Formula  System  Method  Remark  Result
reaction cyclo[C(CH₂CH₃)CH₂CH₂CH₂CH]* → cyclo[C(CH₂CH₃)CH₂CH₂CHCH]* + H* on Al-terminated RuAl(100)  -  optB88-vdW//rev-vdW-DF2  the same calculation in rev-vdW-DF2 missed its lab check  ETS − EIS, with the adsorbed reactant as initial state 0.89 eV; ETS relative to the gas-phase reactant -0.22 eV
reaction Ni(EtCp)2* → Ni(EtCp)* + (EtCp)* on Ni/Si-terminated NiSi(111)  -  r2SCAN+rVV10//rev-vdW-DF2  the same calculation in rev-vdW-DF2 missed its lab check; only an estimate, as no saddle converged  ETS − EIS, with the adsorbed reactant as initial state 0.49 eV; ETS relative to the gas-phase reactant -1.53 eV
AlH₂–acac bond cleavage in AlH₂(acac)*, leaving AlH₂* and acac*, on Cu(111)  acac: acetylacetonate  r2SCAN+rVV10//rev-vdW-DF2  the same calculation in rev-vdW-DF2 missed its lab check; only an estimate, as no saddle converged; further bonds break past the saddle  ETS − EIS, with the adsorbed reactant as initial state 1.93 eV; ETS relative to the gas-phase reactant 0.03 eV
reaction Rh(C2H4)2(acac)* → Rh(CH3C(O)CHC(CH2)O)(C2H4)2* + H* on Rh(111)  acac: acetylacetonate  r2SCAN+rVV10//rev-vdW-DF2  the same calculation in rev-vdW-DF2 missed its lab check; it probably has a faster way to split; the slab's lower magnetic state isn't used  ETS − EIS, with the adsorbed reactant as initial state 0.39 eV; ETS relative to the gas-phase reactant -2.73 eV
SiI* → I* + Si* on the Si-terminated (110) surface of Mo₃Si  -  r2SCAN+rVV10//rev-vdW-DF2  the same calculation in rev-vdW-DF2 missed its lab check; the saddle has no imaginary mode on a rigid slab; the saddle is mainly another motion than the bond's breaking  ETS − EIS, with the adsorbed reactant as initial state 0.16 eV
the reaction CH3C(CH)CH* → CH3CCH* + CH* on Al/Ni-terminated NiAl(110)  -  optB88-vdW//rev-vdW-DF2  the same calculation in rev-vdW-DF2 missed its lab check  ETS − EIS, with the adsorbed reactant as initial state 1.08 eV
the reaction SiF* → F* + Si* on Mo(110)  -  r2SCAN+rVV10//rev-vdW-DF2  the same calculation in rev-vdW-DF2 missed its lab check  ETS − EIS, with the adsorbed reactant as initial state 1.20 eV
Ru(C₂H₅)(CO)* dissociation into Ru(CO)* and C₂H₅* on Ru(0001)  -  RPBE//rev-vdW-DF2  -  ETS − EIS, with the adsorbed reactant as initial state 0.70 eV
reaction Al(N(CH3)2)3Cl* → Al(N(CH3)2)2Cl* + N(CH3)2* on Al-terminated θ-CuAl2(001)  -  r2SCAN+rVV10//rev-vdW-DF2  the same calculation in rev-vdW-DF2 missed its lab check  ETS − EIS, with the adsorbed reactant as initial state 0.61 eV
reaction iPr-amd* → CH3CH(CH2)NC(CH3)NCH(CH3)CH3* + H* on Co(0001)  iPr-amd: N,N'-diisopropylacetamidinate  r2SCAN+rVV10//rev-vdW-DF2  the same calculation in rev-vdW-DF2 missed its lab check; its magnetic state may differ from rev-vdW-DF2's  ETS − EIS, with the adsorbed reactant as initial state 0.87 eV
reaction AlH3(N(CH3)3)* → AlH3* + N(CH3)3* on Al/Sc-terminated Al3Sc(111) precovered with 10.3 Sc per nm²  surface cell area 1.16 nm²  optB88-vdW//rev-vdW-DF2  the same calculation in rev-vdW-DF2 missed its lab check on clean surfaces' barriers; it may split as it lands; further bonds break past the saddle  ETS − EIS, with the adsorbed reactant as initial state 0.55 eV
the reaction Si(CH3)(OH)* → CH3* + SiOH* on W(110)  -  RPBE//rev-vdW-DF2  -  ETS − EIS, with the adsorbed reactant as initial state 0.64 eV